Simulation summary

formula & space group & method & result \\
\hline
C$_{17}$H$_{9}$Cl$_{2}$NO$_{3}$Pb & P$\bar{1}$, triclinic & r2SCAN+rVV10 & mean Bader atomic volume of nitrogen 14.1 Å^3; mean Bader atomic volume of hydrogen 6.1 Å^3; mean Bader atomic volume of lead 25.6 Å^3; mean Bader atomic volume of carbon 9.2 Å^3; mean Bader atomic volume of oxygen 15.1 Å^3; mean Bader atomic volume of chlorine 34.0 Å^3 \\
Na2CuNbS4 & P-42m & r2SCAN+rVV10 & mean Bader atomic volume of sodium 11.0 Å^3; mean Bader atomic volume of copper 14.1 Å^3; mean Bader atomic volume of niobium 14.2 Å^3; mean Bader atomic volume of sulfur 37.7 Å^3 \\
Hf$_{6}$CuIn$_{2}$ & P$\bar{6}$2m, hexagonal & r2SCAN meta-GGA & mean Bader atomic volume of hafnium 19.0 Å^3; mean Bader atomic volume of copper 20.7 Å^3; mean Bader atomic volume of indium 26.9 Å^3 \\
Hf2Ni3Cu4 & C2/m & r2SCAN meta-GGA & mean Bader atomic volume of hafnium 13.4 Å^3; mean Bader atomic volume of nickel 12.2 Å^3; mean Bader atomic volume of copper 13.4 Å^3 \\
LiGdP$_{4}$O$_{12}$ & C2/c, monoclinic & r2SCAN meta-GGA & mean Bader atomic volume of lithium 3.1 Å^3; mean Bader atomic volume of gadolinium 14.2 Å^3; mean Bader atomic volume of phosphorus 2.8 Å^3; mean Bader atomic volume of oxygen 16.1 Å^3 \\
SrCaYRuO6 & Pc & r2SCAN meta-GGA & mean Bader atomic volume of strontium 16.0 Å^3; mean Bader atomic volume of calcium 12.2 Å^3; mean Bader atomic volume of yttrium 11.9 Å^3; mean Bader atomic volume of ruthenium 9.8 Å^3; mean Bader atomic volume of oxygen 13.7 Å^3 \\
Ti$_{10}$AuSn$_{6}$ & P$\bar{3}$1m, trigonal & r2SCAN meta-GGA & mean Bader atomic volume of titanium 12.7 Å^3; mean Bader atomic volume of gold 26.4 Å^3; mean Bader atomic volume of tin 28.2 Å^3 \\
Tl2Ba2USe6 & C2/m, #12 & r2SCAN+rVV10 & mean Bader atomic volume of thallium 33.1 Å^3; mean Bader atomic volume of barium 28.7 Å^3; mean Bader atomic volume of uranium 18.9 Å^3; mean Bader atomic volume of selenium 38.2 Å^3 \\
YScPt$_{4}$In$_{2}$ & P$\bar{6}$m2, hexagonal & r2SCAN meta-GGA & mean Bader atomic volume of yttrium 14.4 Å^3; mean Bader atomic volume of scandium 11.1 Å^3; mean Bader atomic volume of platinum 23.7 Å^3; mean Bader atomic volume of indium 17.6 Å^3 \\
BaLa$_{2}$FeN$_{4}$ & Cmcm, orthorhombic & r2SCAN meta-GGA & mean Bader atomic volume of barium 26.4 Å^3; mean Bader atomic volume of lanthanum 19.6 Å^3; mean Bader atomic volume of iron 9.8 Å^3; mean Bader atomic volume of nitrogen 16.6 Å^3 \\
YS2 & Pnma & r2SCAN meta-GGA & mean Bader atomic volume of yttrium 14.1 Å^3; mean Bader atomic volume of sulfur 23.3 Å^3 \\
Ta$_{2}$C & Pnnm, orthorhombic & r2SCAN meta-GGA & mean Bader atomic volume of tantalum 15.0 Å^3; mean Bader atomic volume of carbon 11.3 Å^3 \\